First-principles data

PET-OMat-S (machine-learned potential) gives Hg2 Mg1 Te5 Zn2 [R3m] (R3m-type order, 21% pairs of dissimilar atoms) an energy relative to the R3m ordering with 43% unlike pairs of -0.123 meV/atom.